Within r2SCAN, a NaIBr2(11-20) slab (P6_3/mmc) (9.2 Å thick film) is found to have an E_vac − E_VBM of 6.21 eV.

Within r2SCAN, S replacing Se (site 2 of 5) in a sheet of ordered W0.4Mo0.6Se2 (1 of 20 replaced) (remark: doubtful) is found to have an E_vac − E_VBM of 5.53 eV.

Within PBEsol, the (010) surface of MnOF2 (P21/c) (7.4 Å film) is found to have an E_vac − E_VBM of 5.81 eV.

Within AM05, a Ga2In3AsSb4(100) slab (Imm2) (6.7 Å thick film) is found to have an E_vac − E_VBM of 4.43 eV.